Relaxed structures from a DFT study of H2 adsorbed on Ir(100)

They can include metastable forms and reference structures, such as a clean host or a free molecule. Learned potentials proposed many of the starting structures, and made any amorphous part.

A slab (H2Ir80), relaxed in rev-vdW-DF2 with the first 48 atoms held:
82
Lattice="10.9144 0 0 0 10.9144 0 0 0 25" pbc="T T F"
Ir 0 0 6
Ir 2.729 0 6
Ir 5.457 0 6
Ir 8.186 0 6
Ir 0 2.729 6
Ir 2.729 2.729 6
Ir 5.457 2.729 6
Ir 8.186 2.729 6
Ir 0 5.457 6
Ir 2.729 5.457 6
Ir 5.457 5.457 6
Ir 8.186 5.457 6
Ir 0 8.186 6
Ir 2.729 8.186 6
Ir 5.457 8.186 6
Ir 8.186 8.186 6
Ir 1.364 1.364 7.929
Ir 4.093 1.364 7.929
Ir 6.822 1.364 7.929
Ir 9.55 1.364 7.929
Ir 1.364 4.093 7.929
Ir 4.093 4.093 7.929
Ir 6.822 4.093 7.929
Ir 9.55 4.093 7.929
Ir 1.364 6.822 7.929
Ir 4.093 6.822 7.929
Ir 6.822 6.822 7.929
Ir 9.55 6.822 7.929
Ir 1.364 9.55 7.929
Ir 4.093 9.55 7.929
Ir 6.822 9.55 7.929
Ir 9.55 9.55 7.929
Ir 0 0 9.859
Ir 2.729 0 9.859
Ir 5.457 0 9.859
Ir 8.186 0 9.859
Ir 0 2.729 9.859
Ir 2.729 2.729 9.859
Ir 5.457 2.729 9.859
Ir 8.186 2.729 9.859
Ir 0 5.457 9.859
Ir 2.729 5.457 9.859
Ir 5.457 5.457 9.859
Ir 8.186 5.457 9.859
Ir 0 8.186 9.859
Ir 2.729 8.186 9.859
Ir 5.457 8.186 9.859
Ir 8.186 8.186 9.859
Ir 1.363 1.363 11.826
Ir 4.095 1.363 11.826
Ir 6.824 1.365 11.827
Ir 9.549 1.366 11.827
Ir 1.367 4.091 11.816
Ir 4.091 4.091 11.816
Ir 6.82 4.092 11.81
Ir 9.552 4.092 11.81
Ir 1.367 6.824 11.816
Ir 4.091 6.824 11.816
Ir 6.82 6.822 11.81
Ir 9.552 6.823 11.81
Ir 6.824 9.549 11.827
Ir 9.549 9.548 11.827
Ir 1.363 9.551 11.826
Ir 4.095 9.552 11.826
Ir 2.729 0 13.645
Ir 0.003 2.746 13.641
Ir 2.729 2.731 13.642
Ir 5.455 2.746 13.641
Ir 8.186 2.761 13.639
Ir 2.729 5.457 13.637
Ir 5.459 5.457 13.635
Ir 8.186 5.457 13.633
Ir 10.913 5.457 13.635
Ir 0.003 8.168 13.641
Ir 2.729 8.183 13.642
Ir 5.455 8.168 13.641
Ir 8.186 8.154 13.639
Ir 0.01 0 13.666
Ir 5.448 0 13.666
Ir 8.187 0 13.692
H 6.828 0.001 14.856
H 9.546 0 14.856

A slab (H2Ir80), relaxed in rev-vdW-DF2 with the first 48 atoms held:
82
Lattice="10.9144 0 0 0 10.9144 0 0 0 25" pbc="T T F"
Ir 0 0 6
Ir 2.729 0 6
Ir 5.457 0 6
Ir 8.186 0 6
Ir 0 2.729 6
Ir 2.729 2.729 6
Ir 5.457 2.729 6
Ir 8.186 2.729 6
Ir 0 5.457 6
Ir 2.729 5.457 6
Ir 5.457 5.457 6
Ir 8.186 5.457 6
Ir 0 8.186 6
Ir 2.729 8.186 6
Ir 5.457 8.186 6
Ir 8.186 8.186 6
Ir 1.364 1.364 7.929
Ir 4.093 1.364 7.929
Ir 6.822 1.364 7.929
Ir 9.55 1.364 7.929
Ir 1.364 4.093 7.929
Ir 4.093 4.093 7.929
Ir 6.822 4.093 7.929
Ir 9.55 4.093 7.929
Ir 1.364 6.822 7.929
Ir 4.093 6.822 7.929
Ir 6.822 6.822 7.929
Ir 9.55 6.822 7.929
Ir 1.364 9.55 7.929
Ir 4.093 9.55 7.929
Ir 6.822 9.55 7.929
Ir 9.55 9.55 7.929
Ir 0 0 9.859
Ir 2.729 0 9.859
Ir 5.457 0 9.859
Ir 8.186 0 9.859
Ir 0 2.729 9.859
Ir 2.729 2.729 9.859
Ir 5.457 2.729 9.859
Ir 8.186 2.729 9.859
Ir 0 5.457 9.859
Ir 2.729 5.457 9.859
Ir 5.457 5.457 9.859
Ir 8.186 5.457 9.859
Ir 0 8.186 9.859
Ir 2.729 8.186 9.859
Ir 5.457 8.186 9.859
Ir 8.186 8.186 9.859
Ir 1.364 1.364 11.82
Ir 4.093 1.364 11.82
Ir 6.822 1.365 11.82
Ir 9.55 1.365 11.82
Ir 1.364 4.093 11.82
Ir 4.093 4.093 11.82
Ir 6.822 4.093 11.82
Ir 9.55 4.093 11.82
Ir 1.364 6.822 11.82
Ir 4.093 6.822 11.82
Ir 6.822 6.821 11.82
Ir 9.55 6.821 11.82
Ir 1.364 9.55 11.82
Ir 4.093 9.55 11.82
Ir 6.822 9.55 11.82
Ir 9.55 9.55 11.82
Ir 0 0 13.64
Ir 2.729 0.001 13.64
Ir 5.457 0 13.64
Ir 8.186 0 13.64
Ir 0 2.729 13.64
Ir 2.729 2.729 13.64
Ir 5.457 2.729 13.64
Ir 8.186 2.729 13.64
Ir 0 5.457 13.64
Ir 2.729 5.456 13.64
Ir 5.457 5.457 13.64
Ir 8.186 5.457 13.64
Ir 2.729 8.186 13.643
Ir 5.458 8.186 13.64
Ir 8.186 8.186 13.64
Ir 10.913 8.186 13.64
H 2.681 8.22 16.527
H 2.662 8.228 17.282

A slab (H2Ir80), relaxed in rev-vdW-DF2 with the first 48 atoms held:
82
Lattice="10.9144 0 0 0 10.9144 0 0 0 25" pbc="T T F"
Ir 0 0 6
Ir 2.729 0 6
Ir 5.457 0 6
Ir 8.186 0 6
Ir 0 2.729 6
Ir 2.729 2.729 6
Ir 5.457 2.729 6
Ir 8.186 2.729 6
Ir 0 5.457 6
Ir 2.729 5.457 6
Ir 5.457 5.457 6
Ir 8.186 5.457 6
Ir 0 8.186 6
Ir 2.729 8.186 6
Ir 5.457 8.186 6
Ir 8.186 8.186 6
Ir 1.364 1.364 7.929
Ir 4.093 1.364 7.929
Ir 6.822 1.364 7.929
Ir 9.55 1.364 7.929
Ir 1.364 4.093 7.929
Ir 4.093 4.093 7.929
Ir 6.822 4.093 7.929
Ir 9.55 4.093 7.929
Ir 1.364 6.822 7.929
Ir 4.093 6.822 7.929
Ir 6.822 6.822 7.929
Ir 9.55 6.822 7.929
Ir 1.364 9.55 7.929
Ir 4.093 9.55 7.929
Ir 6.822 9.55 7.929
Ir 9.55 9.55 7.929
Ir 0 0 9.859
Ir 2.729 0 9.859
Ir 5.457 0 9.859
Ir 8.186 0 9.859
Ir 0 2.729 9.859
Ir 2.729 2.729 9.859
Ir 5.457 2.729 9.859
Ir 8.186 2.729 9.859
Ir 0 5.457 9.859
Ir 2.729 5.457 9.859
Ir 5.457 5.457 9.859
Ir 8.186 5.457 9.859
Ir 0 8.186 9.859
Ir 2.729 8.186 9.859
Ir 5.457 8.186 9.859
Ir 8.186 8.186 9.859
Ir 1.363 1.366 11.826
Ir 4.091 1.362 11.817
Ir 6.824 1.362 11.817
Ir 9.552 1.366 11.826
Ir 1.366 4.095 11.827
Ir 4.092 4.091 11.811
Ir 6.823 4.091 11.811
Ir 9.549 4.095 11.827
Ir 1.366 6.82 11.827
Ir 4.092 6.823 11.811
Ir 6.823 6.823 11.811
Ir 9.549 6.82 11.827
Ir 1.363 9.548 11.827
Ir 9.552 9.548 11.827
Ir 4.091 9.552 11.817
Ir 6.824 9.552 11.817
Ir 0 0 13.646
Ir 2.731 0 13.642
Ir 5.457 0 13.637
Ir 8.184 0 13.642
Ir 2.746 2.726 13.641
Ir 5.457 2.731 13.636
Ir 8.169 2.726 13.641
Ir 2.761 5.457 13.639
Ir 5.457 5.457 13.634
Ir 8.154 5.457 13.639
Ir 2.746 8.189 13.641
Ir 5.457 8.184 13.636
Ir 8.169 8.189 13.641
Ir 0 2.719 13.666
Ir 0 5.457 13.692
Ir 0 8.196 13.667
H 0 4.098 14.856
H 0 6.817 14.856

A slab (H2Ir80), relaxed in rev-vdW-DF2 with the first 48 atoms held:
82
Lattice="10.9144 0 0 0 10.9144 0 0 0 25" pbc="T T F"
Ir 0 0 6
Ir 2.729 0 6
Ir 5.457 0 6
Ir 8.186 0 6
Ir 0 2.729 6
Ir 2.729 2.729 6
Ir 5.457 2.729 6
Ir 8.186 2.729 6
Ir 0 5.457 6
Ir 2.729 5.457 6
Ir 5.457 5.457 6
Ir 8.186 5.457 6
Ir 0 8.186 6
Ir 2.729 8.186 6
Ir 5.457 8.186 6
Ir 8.186 8.186 6
Ir 1.364 1.364 7.929
Ir 4.093 1.364 7.929
Ir 6.822 1.364 7.929
Ir 9.55 1.364 7.929
Ir 1.364 4.093 7.929
Ir 4.093 4.093 7.929
Ir 6.822 4.093 7.929
Ir 9.55 4.093 7.929
Ir 1.364 6.822 7.929
Ir 4.093 6.822 7.929
Ir 6.822 6.822 7.929
Ir 9.55 6.822 7.929
Ir 1.364 9.55 7.929
Ir 4.093 9.55 7.929
Ir 6.822 9.55 7.929
Ir 9.55 9.55 7.929
Ir 0 0 9.859
Ir 2.729 0 9.859
Ir 5.457 0 9.859
Ir 8.186 0 9.859
Ir 0 2.729 9.859
Ir 2.729 2.729 9.859
Ir 5.457 2.729 9.859
Ir 8.186 2.729 9.859
Ir 0 5.457 9.859
Ir 2.729 5.457 9.859
Ir 5.457 5.457 9.859
Ir 8.186 5.457 9.859
Ir 0 8.186 9.859
Ir 2.729 8.186 9.859
Ir 5.457 8.186 9.859
Ir 8.186 8.186 9.859
Ir 1.364 1.364 11.82
Ir 4.093 1.364 11.82
Ir 6.822 1.365 11.82
Ir 9.55 1.364 11.82
Ir 1.364 4.093 11.82
Ir 4.093 4.093 11.82
Ir 6.822 4.093 11.82
Ir 9.55 4.093 11.82
Ir 1.364 6.822 11.82
Ir 4.093 6.822 11.82
Ir 6.822 6.821 11.82
Ir 9.55 6.821 11.82
Ir 1.364 9.55 11.82
Ir 4.093 9.55 11.82
Ir 6.822 9.55 11.82
Ir 9.55 9.55 11.82
Ir 0 0 13.64
Ir 2.729 0.001 13.64
Ir 5.457 0 13.64
Ir 8.186 0 13.64
Ir 0 2.729 13.64
Ir 2.729 2.729 13.64
Ir 5.457 2.729 13.64
Ir 8.186 2.729 13.64
Ir 0 5.457 13.64
Ir 2.729 5.456 13.64
Ir 5.457 5.457 13.64
Ir 8.186 5.457 13.64
Ir -0.001 8.186 13.64
Ir 2.729 8.186 13.642
Ir 5.458 8.186 13.64
Ir 8.186 8.186 13.64
H 2.775 8.217 16.556
H 2.776 8.212 17.311
